Computed values

1. ordered Hg0.5Cd0.5Te0.5Se0.5 (R3m), cadmium-site vacancy (V_Cd): r²SCAN+rVV10 with HSE06 band edges (0/1−) acceptor level above the valence band 0.03 eV, (0/1−) acceptor level below the conduction band 0.38 eV, (1−/2−) double acceptor level above the valence band 0.10 eV, (1−/2−) double acceptor level below the conduction band 0.30 eV
2. pyrite-type PtAs2, platinum-site vacancy (V_Pt): r²SCAN with HSE06 band edges (remark: further charges may be stable) (3−/4−) transition level above the valence band 0.49 eV, (3−/4−) transition level below the conduction band 0.12 eV